* LiZrRhSn (F-43m): WC theoretical band gap E_g 1.32 eV
* CuGe2P3 (Cm): HSEsol (remark: doubtful) theoretical band gap E_g 0.49 eV [lab value: CuGe2P3 (phase not stated): band gap = 0.9 eV (298 K)]
* Ca2AlGaSb2O10 (C2): HISS+SOC theoretical band gap E_g 5.72 eV
* Rb2CuAuC4 (Pmmm): r²SCAN+D4 theoretical band gap E_g 2.07 eV